hexagonal hafnium(0001)/cubic cadmium sulfide (111)A stack by r2SCAN+rVV10 (remark: this method failed a lab check: work of separation) => ideal work of separation 3.04 J m-2
trigonal Li<sub>2</sub>CeN<sub>2</sub>(0001)/trigonal magnesium chloride (0001) stack by r2SCAN+rVV10 => ideal work of separation 0.278 J m-2, shortest nearest-neighbour distance across the interface 2.58 Å, potential step due to the interface dipole 0.312 eV
cubic LaZn(110)/tetragonal Ba<sub>2</sub>HfS<sub>4</sub>(001) stack by r2SCAN+rVV10 (remark: this method failed a lab check: work of separation) => ideal work of separation 0.902 J m-2
chalcopyrite silver aluminum telluride (110)/hexagonal chromium disilicide (10-10) stack by r2SCAN+rVV10 => ideal work of separation 1.68 J m-2, shortest nearest-neighbour distance across the interface 2.51 Å, potential step due to the interface dipole 0.881 eV